First-principles data

We ran TASK on extra In atom at an interstitial site near the amorphous Al2O3/amorphous InGa3Zn2O8 interface (5.7 Å into the amorphous InGa3Zn2O8 from interface 2, bonded to 6 O at charge +3, bonded to 1 In + 3 O at charge +1) (remark: one site in one model; the glass itself may hold the carrier; not converged with the cell's size; the same calculation in HSE06 missed its lab check) and found that its (+3/+1) charge transition level above the VBM of amorphous InGa3Zn2O8 is 2.36 eV.